Simulation summary

SevenNet-l3i5 (machine-learned potential) predicts that LiAlSn2O6 (R3, rhombohedral) has a formation energy of -2.04 eV per atom.
r²SCAN gives Sn4SSe7 (P3m1, trigonal) a hole mass (harmonic mean over directions) of 0.555 m_e.
HSE gives NiAuPb2 (P-3m1, trigonal) a lowest optical phonon at the zone centre (negative if imaginary) of 77.39 cm⁻¹.
HISS predicts that NbPd2Al (P4/mmm, tetragonal) (at 2 GPa) has a theoretical band gap of 0.00 eV.